First-principles data

Within PBEsol, tetragonal PrSeCl in P4/nmm is found to have a formation energy of -2.0 eV per atom.
Within SG4, orthorhombic Pt4CuAl3 in Pmmm (at 1.5 GPa) is found to have a density of states within about 0.2 eV of the Fermi level of 0.255 states/eV per atom.